Calculated properties

Within WC, rocksalt indium monophosphide (space group Fm-3m, No. 225) is found to have a DOS within ~0.2 eV of E_F of 0.532 states/eV per atom, an average band velocity magnitude at E_F of 7.497 10⁵ m/s, a direction-averaged Drude plasma frequency of 6.768 eV and a direction-averaged ρλ of 9.451 10⁻¹⁶ Ω m².
Within DFT-LDA, TlInSe2 (space group R3m, No. 160) is found to have a DOS within ~0.2 eV of E_F of 0.225 states/eV per atom and an average band velocity magnitude at E_F of 6.721 10⁵ m/s.
ReB3 (rhenium triboride) (space group R-3m, No. 166) was studied in hybrid DFT (HSE06), where its DOS within ~0.2 eV of E_F equals 0.250 states/eV per atom.
Within WC, Ti4CuGa (space group I422) is found to have a DOS within ~0.2 eV of E_F of 1.359 states/eV per atom.
Within DFT (PBEsol), AgK3Te (space group P6_3/m, No. 176) (remark: doubtful) is found to have a DOS within ~0.2 eV of E_F of 0.398 states/eV per atom.
Within HSE12s, MoGeO2 (space group R-3m, No. 166) (remark: doubtful) is found to have a DOS within ~0.2 eV of E_F of 0.268 states/eV per atom.
SnGe3 (space group R3m) was studied in hybrid DFT (HSE06), where its DOS within ~0.2 eV of E_F equals 0.026 states/eV per atom.
SrMgPt2Ga4 (space group Amm2) was studied in TPSS, where its DOS within ~0.2 eV of E_F equals 0.326 states/eV per atom.
Within AM05, Co5NbTi4 (space group P4/mmm, No. 123) is found to have a DOS within ~0.2 eV of E_F of 1.340 states/eV per atom, a spin polarization P close to the Fermi level of -3.68 % and a max. atomic spin moment m_s of 0.715 μ_B.
Ag4AlTa (space group F-43m, No. 216) was studied in mBEEF, where its DOS within ~0.2 eV of E_F equals 1.063 states/eV per atom.
BiFePbSrO6 (space group F-43m, No. 216) was studied in DFT (PBEsol) (remark: not the ground state), where its DOS within ~0.2 eV of E_F equals 0.233 states/eV per atom, its spin polarization P close to the Fermi level equals -89.13 % and its max. atomic spin moment m_s equals 2.350 μ_B.
Within SCAN, SnZn3SeTe3 (space group P4/mmm, No. 123) is found to have a DOS within ~0.2 eV of E_F of 0.213 states/eV per atom.